SrTa2Nb2O6 [P4/mmm], neutral O vacancy (4-fold site), 33-atom cell by r2SCAN meta-GGA => electronic density of states near the Fermi level (within about 0.4 eV) 0.309 states/eV per atom